DFT (r2SCAN) run on Al2Cu2STe3 (space group C2) finished: E_form = -0.53 eV per atom
DFT (PBEsol) run on LuTaS4 (space group C2/c) finished: E_form = -1.35 eV per atom
rSCAN run on ZnMgY4 (space group P4/mmm) (remark: doubtful: it includes the strain energy of another functional's geometry) finished: E_form = -0.15 eV per atom
DFT (r2SCAN) run on Hg3STe2 (space group C2) finished: E_form = -0.18 eV per atom
SCAN run on AlGa3N2AsSb (space group Pmm2) (remark: doubtful: it includes the strain energy of another functional's geometry) finished: E_form = -0.12 eV per atom
TM run on NiCo4 (space group I4/m) (remark: doubtful: it includes the strain energy of another functional's geometry) finished: E_form = 0.01 eV per atom
BEEF-vdW run on PtMoNbTi (space group F-43m) finished: E_form = -0.40 eV per atom
N12 run on GaAl3P2As2 (space group R3m) finished: E_form = -0.40 eV per atom
r²SCAN+rVV10 run on Au5Rh3Ti4 (space group C2/m) finished: E_form = -0.46 eV per atom
DFT (PBEsol) run on ZrMoC (space group P31m) finished: E_form = -0.46 eV per atom
RPA@r²SCAN run on Na3H2F (space group I4/mmm) finished: E_form = -1.20 eV per atom
hybrid DFT (HSE06) run on ZnCs2Cl4 (space group I4/mmm) finished: E_form = -1.77 eV per atom; vs observed: ZnCs2Cl4 (Pnma): formation enthalpy = -1340.5 kJ/mol (298.2 K, solution calorimetry)
SevenNet-l3i5 (machine-learned potential) run on NiTaTi (space group Fmmm) finished: E_form = -0.29 eV per atom
PET-OMat-S (machine-learned potential) run on Cd2RbCsP2 (space group P-3m1) finished: E_form = -0.33 eV per atom
PET-OMAD-S (machine-learned potential) run on GaInCu2Te2Se2 (space group P1) finished: E_form = -0.31 eV per atom
PBEsol+SOC run on MoV (space group Pm-3m) finished: E_form = -0.12 eV per atom